{"formula": "monoclinic ZrO2", "sg": "P21/c", "case": "Al on Zr's site next to Ta on Zr's site, charge -1, spin 1/2, about C1 symmetry, nucleus: Zr with 7 O at 2.04 to 2.28 Å, 3.4 Å from the atom with the most spin", "xc": "DD-PBE0 on HSE06 geometries", "remark": "not checked against measurements", "⁹¹Zr quadrupole coupling constant CQ [MHz]": -20.0}
{"formula": "ordered Hf₀.₅Zr₀.₅O₂", "sg": "Pc, #7", "case": "(Y_Hf–La_Zr) defect complex, polar orthorhombic phase, Hf and Zr in alternate (001) planes, charge -1, spin 1/2, about C1 symmetry, nucleus: Zr with 7 O at 2.03 to 2.31 Å, 2.13 Å from the atom with the most spin", "xc": "DD-PBE0 on HSE06 geometries", "remark": "this charge is never the stable one; the sign means little, as η is near 1", "⁹¹Zr quadrupole coupling constant CQ [MHz]": 33.2}